crystal & symmetry & system & functional & remark & result \\
\hline
Ti5Si3 & P63/mcm & - & optB88-vdW//rev-vdW-DF2 & not checked against measurements & Gibbs formation energy at 200 °C, harmonic phonons -0.692 eV per atom; Gibbs formation energy at 300 °C, harmonic phonons -0.688 eV per atom; Gibbs formation energy at 400 °C, harmonic phonons -0.684 eV per atom \\
amorphous Ga-Zn oxide (Ga:Zn = 5:1) & - & Ga atom (bonded to 4 O; 3.43 Å from the defect) at an O vacancy (charge 0; the missing O was bonded to 3 Ga; nearest metals Ga at 1.5 Å, Ga at 1.6 Å, Ga at 2.2 Å, Ga at 3.4 Å and Ga at 3.7 Å) & DFT-r2SCAN & such values missed their lab check; a learned potential made the glass & ⁷¹Ga C_Q -18.3 MHz; EFG asymmetry parameter η 0.34 \\
gaseous B2Cl4 & - & name: diboron tetrachloride & ωB97X-D3(BJ) & - & zero-point energy 0.367 eV; lowest harmonic frequency 22 cm⁻¹; highest harmonic frequency 1176 cm⁻¹ \\
ZnF$_{2}$(110) surface & - & reaction Zn(HCOO)* + F* + HCOOH(g) → Zn(HCOO)2* + HF(g) at a top Zn atom (originally bonded to 5 F), surface unit cell of 1.65 nm² & HSE06-D3(BJ)//r2SCAN+rVV10 & not checked against measurements; a state may be metastable & energy change on ligand uptake -0.06 eV \\
OH-terminated amorphous SiO$_{2}$ (4.1 OH nm⁻²) & - & band of the twist of CH2 bonded to C and N (2 modes per cell) at the reacting site after the step O-H* + O-Hf(NEtMe)3* → (O)2Hf(NEtMe)2* + HNEtMe (earlier: Hf(NEtMe)4 binds at O-H and loses NEtMe as HNEtMe), 1.5 nm² supercell & r2SCAN+rVV10 & such values missed their lab check in r2SCAN+rVV10; one small patch, and a learned potential made the glass; the product may have lower forms & harmonic wave number of the lowest-energy mode in the band 1331 cm⁻¹; highest harmonic normal-mode frequency within the band 1338 cm⁻¹; harmonic frequency (E ⊥ surface) 1338 cm⁻¹; infrared absorption wavenumber (harmonic approx., in-plane field) 1333 cm⁻¹ \\
gas-phase reaction AlMe2(nPr) → AlMe2 + nPr & - & - & CCSD(T)//PBE0-D3(BJ) & not checked against measurements & BDE at 298 K 326.1 kJ/mol \\
gaseous CuH(vtms) & - & name: hydrido(vinyltrimethylsilane)copper & ωB97M-V without VV10//ωB97X-D3(BJ) & not checked against measurements & mean electronic polarisability at zero frequency 17.1 Å3 \\
amorphous InGaZnO4 (cooled at 3 K/ps) & - & Ga atom (bonded to 4 O and 1 H; to 4 O without the defect; 1.99 Å from the defect) at an O vacancy holding one H (charge -1; as H on metal; the missing O was bonded to 1 Ga and 3 Zn; nearest metals Zn at 2.0 Å, Ga at 2.0 Å, In at 2.1 Å, Zn at 2.8 Å and Ga at 2.9 Å) & DFT-r2SCAN & not checked against measurements; a learned potential made the glass; metals trap two of the electrons, and in HSE06 such forms are almost never as stable as charge +1; without the cell's charged background, about 0.2 eV higher per unit of positive charge; with the core hole its sign may differ & Ga 1s BE shift (initial state only) vs. mean Ga BE of the defect-free film -0.03 eV; defect-induced initial-state shift in the Ga 1s binding energy of the same atom -0.17 eV \\
aminated monoclinic HfO$_{2}$ (001), bearing 3.8 bridging NH$_{2}$ per nm² and 3.8 bridging OH per nm² & - & etch step *Hf + *OH + HF(g) + NH3(g) → *Hf-F + H2O(g) + NH3(g) (HF turning OH into H2O, with NH3 as the proton's relay), surface unit cell of 1.06 nm² & ωB97M-V//r2SCAN+rVV10 & not checked against measurements; other bonds change too; the barrier may be largely the molecule's release from another site; the surface is metastable, as it has a lower form & reverse barrier from the adsorbed products 0.79 eV; effective activation energy E$_{a}$,eff (largest uphill climb from any state to a later one, desorption included) 1.57 eV \\
gaseous TiH2F2⁻ & - & doublet, anion of: difluorodihydridotitanium & ωB97X-D3(BJ) & - & stockholder (Hirshfeld) charge on Ti 0.19 e; per-atom H Hirshfeld charge -0.25 e; per-atom F Hirshfeld charge -0.34 e; Hirshfeld spin population on the Ti atom 0.95; Hirshfeld atomic spin population of each H 0.02; Hirshfeld atomic spin population of each F 0.01 \\
InP & - & copper interstitial defect & DD-RSH-CAM & - & minimum Cu–P interatomic distance in charge state +1 2.52 Å \\
BBr$_{2}$(CO) + Br⁻ channel of DEA to gaseous BBr$_{3}$(CO) & - & - & CCSD(T)//ωB97X-D3(BJ) & not checked against measurements & reaction threshold energy from thermochemistry at 0 K -0.47 eV \\
3rd TS for Ge-Si cleavage with HF$_{2}$⁻(aq) as the etching species and the Ge(OH)$_{3}$-SiH$_{3}$ cluster standing in for SiGe & - & 3 further explicit waters, etchant at 1 mol/L, associative path; at this point: 2 H transfers & B3LYP-D4/C-PCM & - & distance between the central Ge and the leaving Si 4.572 Å; absolute value of the imaginary frequency 1186 cm⁻¹ \\
bare (111)-oriented gold surface & - & ordered monolayer of the carboxylic acid C13H26O2 (R-COOH → RCOO* + ½ H2, R = dodecyl), Γ = 5.49 molecules nm⁻², 2/cell & r2SCAN+rVV10 on rev-vdW-DF2 geometries & this kind of calculation missed its lab check; such changes were mostly too negative; without the herringbone reconstruction & work function shift relative to the uncoated surface -0.87 eV \\
tetragonal MoSi$_{2}$ & I4/mmm, tetragonal & C11b structure, [001] tension at a constant hydrostatic pressure of 8 GPa, other stress components relaxed, stress and strain relative to the hydrostatic state & DFT-r2SCAN & past the first instability in r2SCAN & volumetric strain at a tensile strain of 12.5% 7.5 %; volumetric strain at a tensile strain of 15% 9.0 %; volumetric strain at a tensile strain of 17.5% 10.5 %; volumetric strain at a tensile strain of 20% 11.9 %; volumetric strain at a tensile strain of 22.5% 13.5 %; volumetric strain at a tensile strain of 25% 14.8 % \\
Rh(CH$_{2}$CHCH$_{2}$)(CH$_{2}$CHCH)(ads) → Rh(CH$_{2}$CHCH$_{2}$)(ads) + CH$_{2}$CHCH(ads) on Rh(211) & - & - & r2SCAN+rVV10//rev-vdW-DF2 & this method puts whole depositions too far uphill; the slab's lower magnetic state isn't used & ΔE$_{rxn}$ (species adsorbed separately) -0.09 eV \\
one niobium atom on an unsupported, defect-free monolayer of 1H-MoSe$_{2}$ & - & - & rev-vdW-DF2 on r2SCAN+rVV10 geometries & the same calculation in r2SCAN+rVV10 missed its lab check & E$_{TS}$ (through-sheet penetration, free atom = 0) -2.10 eV \\
clean Si(100)-p(2×2) surface with asymmetric dimers & - & O atom (bonded to H and C) of intact adsorbed hexafluoroacetylacetone (enol), adsorbate coverage of 0.85 per nm² & PBEsol ΔSCF on r2SCAN+rVV10 geometries & its lab check passed, but had no case like this & BE(O 1s) relative to E$_{vac}$ of the surface prior to adsorption (single-line experimental calibration) 537.85 eV \\
B occupying an interstitial site at the coincidence boundary between Al$_{3}$Sc(111) and Ti-terminated TiN(111) & - & Γ = 1/0.87 atoms/nm², 1:4 interface supercell, twisted by 0°, TiN lattice strained -3.4% and -3.4% & DFT-r2SCAN & not checked against measurements; an idealized interface, with no sites tried inside the TiN; the conductor would break within itself first & E$_{FS}$^seg, bulk Al$_{3}$Sc interstitial site to Al$_{3}$Sc fracture surface (negative if bound) -1.03 eV \\
the gas-phase ion-pair formation e⁻ + GaH3(PMe3) → GaH2(PMe3)⁺ + H⁻ + e⁻ & - & - & r2SCAN-D4//ωB97X-D3(BJ) & not checked against measurements & reaction threshold energy from thermochemistry at 0 K 8.02 eV \\
reaction Al(dmap)I2* → AlI2* + dmap* on Al-terminated θ-CuAl2(001) & - & dmap: 1-dimethylamino-2-propoxide & RPBE//rev-vdW-DF2 & DFT didn't follow the whole path & barrier height from the adsorbed reactant to the transition state 1.10 eV; TS energy vs. gas-phase reactant 0.48 eV \\
the reaction CH3CHCH2* → CH3CHCH* + H* on Ni(111) & - & - & rev-vdW-DF2 & this method missed its lab check & barrier height from the adsorbed reactant to the transition state 0.55 eV; TS energy vs. gas-phase reactant -0.56 eV \\
one extra H2O molecule (intact or dissociated into two OH groups) in amorphous In-Ga-Zn-O (In:Ga:Zn = 2:1:2) & - & at a site beside a void where it rests at charge 0 as two hydroxyls, with O bonded to In at 2.10 Å, In at 2.12 Å, and O bonded to Zn at 2.06 Å, Zn at 2.16 Å, In at 2.32 Å, Fermi level at the conduction band minimum, against water vapour & DD-PBE0 & a learned potential made the glass; not checked against measurements, and a related check on crystals missed; without dispersion; one site in one model; includes a lasting rearrangement of the glass & formation energy in charge state 0 -1.20 eV \\
gas-phase reaction CoI2 → Co + I2 & - & - & r2SCAN+rVV10//PBE0-D3(BJ) & not checked against measurements; spin-orbit coupling is treated only roughly & enthalpy of reaction at 298 K 424.6 kJ/mol \\